Computed values

formula; space group; case; functional; theoretical band gap [eV]
ZnSnAsP; P-4; m/n superlattice, m = 2, n = 2; HSE12; 1.4
CaMnO2; Pmmm; m/n superlattice, m = 3, n = 3; PBEsol+DMFT; 3.9